[HSE06] amorphous O₆₆.₆₇Si₃₃.₃₃, Lu_Si center, mean over sites (remark: this method missed its lab check; a learned potential made the glass; HSE06 spreads holes too much in silica): vertical (Franck–Condon) 0 → -1 transition level above the VBM = 4.03 eV, E_CBM − ε_vert(0→-1) = 3.46 eV, vertical (Franck–Condon) -1 → 0 transition level above the VBM = 0.83 eV, E_CBM − ε_vert(-1→0) = 6.66 eV
[HSE06] amorphous Al₂₅O₆₂.₅Si₁₂.₅, Ga_Al center (remark: this method failed its lab check; a learned potential made the glass; HSE06 spreads holes too much in silica): SD of the (0/-1) level above EV over sites = 0.20 eV, SD of the (-1/-2) level above EV over sites = 0.37 eV, SD of the (0/-2) level above EV over sites = 0.25 eV